| formula | system | method | remark | mean optical permittivity |
|---|---|---|---|---|
| polar orthorhombic (Pca21) Hf0.5Zr0.5O2 with Ho on 6.25% of the cation sites and compensating vacancies on 1.56% of the O sites | stress-free, one quasi-random Hf15Zr15Ho2O63 cell | r2SCAN+rVV10 | not checked against measurements | 4.83 |
| monoclinic (P21/c) Hf0.5Zr0.5O2 with Eu on 6.25% of the cation sites and compensating vacancies on 1.56% of the O sites | stress-free, one quasi-random Hf15Zr15Eu2O63 cell | DFT-LDA | not checked against measurements | 5.07 |